When Mn3Co6In2Sb in P-3m1 is calculated with r2SCAN (remark: doubtful: the average over energy may be far from the value at the Fermi level itself, and can even change the other way), the degree of spin polarisation around E_F is -22.18 %.
We ran PBE on In4Te2SeS in Cm and found that its conduction-band effective mass is 0.76 mₑ.
When ordered Sn1.5Ge0.5C in P3m1 (under 6 GPa pressure) is calculated with PBEsol, the N(E) within ~0.4 eV of E_F is 0.197 states/eV per atom.
When MgAl2SiO6 in P-3m1 (ε_biax = +1.5% in the (0001) plane) is calculated with LDA (VWN), the calculated smallest direct gap is 1.087 eV.
When ordered Mg0.5Zn0.5O in P3m1 (ε_biax = +1% in the (0001) plane) is calculated with PET-MAD-S 1.6 (machine-learned potential), the strain energy E_s is 1.482 meV atom⁻¹ and the half-trace of the in-plane stress tensor (compression negative) is 1.961 GPa.
When ScBN2 in R3m is calculated with PET-OMAD-S (machine-learned potential), the E_f is -0.8 eV/atom.
When TaSiCSn in Pmm2 is calculated with PBEsol, the mean Fermi velocity ⟨v_F⟩ is 3.833 10⁵ m/s.
When W2CoCu in P4/mmm is calculated with AM05, the N(E) within ~0.2 eV of E_F is 0.948 states/eV per atom and the mean Fermi velocity ⟨v_F⟩ is 3.839 10⁵ m/s.